Calculated properties

Compound & Symmetry & Theory & Result \\
\hline
KPdPS4 & P42/mnm & r²SCAN+rVV10 shifted to the HSE06 gap & refractive index at long wavelengths 2.10; electronic permittivity 4.41; refractive index at 589 nm 2.21; birefringence at long wavelengths 0.204; birefringence at 589 nm 0.261; onset of direct absorption at 1 per μm 3.08 eV \\
YbCaH2Cl2 & P4mm & r²SCAN shifted to the HSE06 gap + spin-orbit coupling & refractive index at long wavelengths 2.03; electronic permittivity 4.12; refractive index at 589 nm 2.25; birefringence at long wavelengths 0.077; birefringence at 589 nm 0.222; onset of direct absorption at 1 per μm 2.26 eV \\
MgCa3Te4 & Cmmm & r²SCAN+rVV10 shifted to the HSE06 gap & refractive index at long wavelengths 2.50; electronic permittivity 6.25; refractive index at 589 nm 2.69; birefringence at long wavelengths 0.006; birefringence at 589 nm 0.012; onset of direct absorption at 1 per μm 2.88 eV \\
BaP4O11 & P21/c & r²SCAN shifted to the HSE06 gap & refractive index at long wavelengths 1.48; electronic permittivity 2.19; refractive index at 589 nm 1.49; birefringence at long wavelengths 0.034; birefringence at 589 nm 0.035; Abbe number 77 \\